| formula | space group | case | functional | result |
|---|---|---|---|---|
| Zn₃MgSe₄ | Pm3̄m | - | DFT (PBE) | atomic volume 20.1 Å3/atom |
| ZrReS2Te2 | P-6m2 | at 1 GPa | rev-vdW-DF2 | atomic volume 22.1 Å3/atom |
| TiGe3O8 | C2/m | - | PBE0 | calculated E_g^dir 4.471 eV |
| PbSi4CGe4 | Imm2 | +2% biaxial strain in the (001) plane | DFT-LDA | atomic volume 20.0 Å3/atom |